Computed values

When a Si dangling bond (backed by three C) near the interface of nitrided SiO2 on the polar faces of 4H-SiC (0.7 Å into the 4H-SiC from interface 1, the Si face, (0001), of 4H-SiC against nitrided SiO2, total charge 0, reaction: Si• + HF → Si-F + H) is calculated with LC-ωPBE (remark: one path at one site in one model; the reactants have a lower arrangement; not checked against measurements), the forward reaction barrier is 0.98 eV.

When a Si dangling bond (three O back bonds) near the SiO2/Si(001) interface (model 3) (3.6 Å into the amorphous SiO2 from interface 2, total charge 0, reaction: Si• + H2 → Si-H + H) is calculated with r2SCAN meta-GGA (remark: one path at one site in one model; the same calculation in HSE06 missed its lab check), the forward reaction barrier is 0.46 eV, the energy of the transition state relative to the final state is 0.07 eV and the total-energy change from initial to final state is 0.39 eV.

We ran HISS on a dangling bond of N3≡Si• type near the Si3N4 interface with both polar faces of GaN (5.1 Å into the amorphous Si3N4 from interface 2, the N face, (000-1), of GaN against Si3N4, total charge 0, reaction: Si-H → bare Si + H on a nearby anion) (remark: one path at one site in one model; more than one step, with one saddle converged; not checked against measurements) and found that its forward reaction barrier is 2.32 eV and its energy of the transition state relative to the final state is 0.73 eV.

When an O vacancy near the interface of amorphous HfO2 on amorphous InGaZn4O7 (1.0 Å into the amorphous HfO2 from interface 1, total charge +2, reaction: H in the O vacancy + H on a nearby anion → the vacancy + H2) is calculated with r2SCAN meta-GGA (remark: one path at one site in one model; not checked against measurements), the forward reaction barrier is 0.31 eV, the energy of the transition state relative to the final state is 0.13 eV and the total-energy change from initial to final state is 0.19 eV.

We ran r2SCAN meta-GGA on oxygen vacancy near the a-SiO2/a-InGaZnO4 interface (5.5 Å into the amorphous SiO2 from interface 1, total charge 0, reaction: Si-Si + H2 → Si-H + H-Si) (remark: one path at one site in one model; may include a change elsewhere in the stack; not checked against measurements) and found that its forward reaction barrier is 2.24 eV, its energy of the transition state relative to the final state is 2.64 eV and its total-energy change from initial to final state is -0.40 eV.

When a Si dangling bond (backed by two Si and one O) near the interface of HfO2/SiO2 on Si(001) (0.5 Å into the Si from interface 4, the lower (001) face of Si against SiO2, total charge 0, reaction: Si-H + H2O → Si-OH + H2) is calculated with r2SCAN meta-GGA (remark: one path at one site in one model; more than one step, with one saddle converged; not checked against measurements), the forward reaction barrier is 2.41 eV.

When a near-interface As dangling bond with two As-Ga back bonds in Al2O3/As-terminated GaAs(001) (0.7 Å into the GaAs from interface 1, the upper As-terminated (001) face of GaAs against Al2O3, total charge 0, reaction: As• + H2 → As-H + H) is calculated with r2SCAN+rVV10 (remark: one path at one site in one model; a route with other bond changes is lower; the released atom ends up bonded, not free; not checked against measurements), the forward reaction barrier is 0.46 eV.

When regular Ga-O bond near the a-Al2O3/a-InGa3Zn2O8 interface (0.9 Å into the amorphous InGa3Zn2O8 from interface 2, total charge 0, reaction: Ga-O + H2O → Ga-OH + H-O) is calculated with r2SCAN meta-GGA (remark: one path at one site in one model; the reactants have a lower arrangement; not checked against measurements), the forward reaction barrier is 0.18 eV and the total-energy change from initial to final state is -0.64 eV.

We ran HSE06 hybrid DFT on a threefold-coordinated As with a dangling bond (bonded to one Al, one Ga and one In) near the interface of Al2O3 on As-terminated (001) In0.5Ga0.5As (1.1 Å into the In0.5Ga0.5As from interface 1, the upper As-terminated (001) face of In0.5Ga0.5As against Al2O3, total charge +1, reaction: As-H + H on an anion → bare As + H2) (remark: one path at one site in one model; the bonds that change differ from those named; not checked against measurements) and found that its forward reaction barrier is 1.04 eV, its energy of the transition state relative to the final state is 0.78 eV and its total-energy change from initial to final state is 0.25 eV.

When oxygen vacancy near the a-HfO2/a-In3GaZn2O8 interface (0.0 Å into the amorphous HfO2 from interface 2, total charge +1, reaction: H in the O vacancy → the vacancy + H on a nearby anion) is calculated with r2SCAN meta-GGA (remark: one path at one site in one model; the reactants have a lower arrangement; not checked against measurements), the forward reaction barrier is 1.32 eV.

We ran HSE06 hybrid DFT on oxygen vacancy near the a-HfO2/a-InGa3Zn2O8 interface (6.3 Å into the amorphous InGa3Zn2O8 from interface 1, total charge +1, reaction: H in the O vacancy → the vacancy + H on a nearby anion) (remark: one path at one site in one model; not checked against measurements) and found that its forward reaction barrier is 1.13 eV.

When a Si dangling bond (backed by two O and one Si) near the interface of SiO2 on Si0.75Ge0.25(110) strained to Si (1.4 Å into the amorphous SiO2 from interface 1, total charge 0, reaction: Si-H → bare Si + H on a nearby anion) is calculated with r2SCAN meta-GGA (remark: one path at one site in one model; the same calculation in HSE06 missed its lab check), the forward reaction barrier is 3.39 eV, the energy of the transition state relative to the final state is 0.84 eV and the total-energy change from initial to final state is 2.56 eV.

When oxygen vacancy near the a-HfO2/a-InGaZnO4 interface (2.4 Å into the amorphous InGaZnO4 from interface 1, total charge +2, reaction: H in the O vacancy + H on a nearby anion → the vacancy + H2) is calculated with r2SCAN meta-GGA (remark: one path at one site in one model; not checked against measurements), the forward reaction barrier is 0.91 eV, the energy of the transition state relative to the final state is 0.64 eV and the total-energy change from initial to final state is 0.27 eV.

When regular Ga-O bond near the a-Al2O3/a-InGaZnO4 interface (1.1 Å into the amorphous InGaZnO4 from interface 2, total charge 0, reaction: Ga-O + H2 → Ga-H + H-O) is calculated with HISS (remark: one path at one site in one model; may include a change elsewhere in the stack; not checked against measurements), the forward reaction barrier is 0.54 eV, the energy of the transition state relative to the final state is 0.28 eV and the total-energy change from initial to final state is 0.26 eV.

We ran r2SCAN meta-GGA on normal Si-Si bond near the interface between Si(001) and Si4O5N2 (0.1 Å into the amorphous Si4O5N2 from interface 2, total charge 0, reaction: Si-Si + HF → Si-F + H-Si) (remark: one path at one site in one model; the reactants have a lower arrangement; not checked against measurements) and found that its forward reaction barrier is 1.41 eV and its total-energy change from initial to final state is 0.37 eV.

We ran HISS on a regular Hf-O bond near the interface of monoclinic HfO2(001) on amorphous SiO2 (0.3 Å into the monoclinic HfO2 from interface 1, total charge 0, reaction: Hf-O + H2O → Hf-OH + H-O) (remark: one path at one site in one model; not checked against measurements) and found that its forward reaction barrier is 1.62 eV, its energy of the transition state relative to the final state is 1.04 eV and its total-energy change from initial to final state is 0.58 eV.

We ran HISS on a Si₂Ge-back-bonded Ge dangling bond near the interface of SiO2 with strain-free Si0.25Ge0.75(001) (0.9 Å into the Si0.25Ge0.75 from interface 1, total charge 0, reaction: Ge-H → bare Ge + H in a nearby bond) (remark: one path at one site in one model; the same calculation in HSE06 missed its lab check) and found that its forward reaction barrier is 2.48 eV.

We ran RPBE on an N dangling bond (backed by three Ga) near the interface of Al2SiO5 on GaN(0001) (1.1 Å into the GaN from interface 2, the N face, (000-1), of GaN against Al2SiO5, total charge 0, reaction: among the atoms of N• + H2, a step that breaks N-H and forms N-H) (remark: one path at one site in one model; a more direct path may be much lower; not checked against measurements) and found that its forward reaction barrier is 0.60 eV and its energy of the transition state relative to the final state is 0.60 eV.

When oxygen vacancy near the a-Al2O3/a-In3GaZn2O8 interface (1.3 Å into the amorphous Al2O3 from interface 1, total charge +1, reaction: H in the O vacancy → the vacancy + H on a nearby anion) is calculated with r2SCAN meta-GGA (remark: one path at one site in one model; an end point may not be fully relaxed; the reactants have a lower arrangement; not checked against measurements), the forward reaction barrier is 1.39 eV and the total-energy change from initial to final state is 0.29 eV.

When an unsaturated bond on a Ge atom bonded to three other Ge atoms, close to the interface of GeO2 on Ge(001) (1.5 Å into the Ge from interface 2, total charge +1, reaction: Ge-H + H in a bond of the channel → bare Ge + H2) is calculated with r2SCAN meta-GGA (remark: one path at one site in one model; the reactants have a lower arrangement; not checked against measurements), the forward reaction barrier is 0.81 eV and the total-energy change from initial to final state is 0.06 eV.